We ran PBEsol ΔSCF on r²SCAN+rVV10 geometries on a C atom (bonded to 2 N, and to 3 Mo of the surface) of intact adsorbed 1,3-dimethylimidazol-2-ylidene on adsorbate-free Mo (110) facet (adsorbate coverage of 0.89 per nm²) (remark: its lab check passed, but had no case like this) and found that its E_B(C 1s) (E_F = 0, calibrated to one experimental line) is 285.04 eV.
When a C atom (bonded to H and 2 C, and to Ru of the surface) of intact adsorbed acetylacetone (enol) on bare RuAl(110) (coverage 1.00 per nm²) is calculated with PBEsol ΔSCF on r²SCAN+rVV10 geometries (remark: its lab check passed, but had no case like this), the E_B(C 1s) (E_F = 0, calibrated to one experimental line) is 284.41 eV.
We ran r²SCAN ΔSCF on r²SCAN+rVV10 geometries on a C atom (bonded to H and 2 C; one of 5 alike) of intact adsorbed benzaldehyde on monoclinic HfO2(-111) hydroxylated to 2.3 bridged and 2.3 terminal OH groups/nm² (adsorbate coverage of 0.76 per nm²) (remark: its lab check passed, but had no case like this) and found that its C 1s BE (vs. E_vac of the adsorbate-free surface, one-point calibration to experiment) is 290.67 eV.
We ran RPBE ΔSCF on r²SCAN+rVV10 geometries on a C atom (bonded to 3 H and Ga; C-Ga 1.97 Å; one of 2 alike) of intact adsorbed GaMe3 on O-precovered Ru(0001) (0.25 ML, hcp sites, 2×2) (adsorbate coverage of 0.99 per nm²) (remark: its lab check passed, but had no case like this; at best metastable, as a reacted form is lower) and found that its E_B(C 1s) (E_F = 0, calibrated to one experimental line) is 282.95 eV.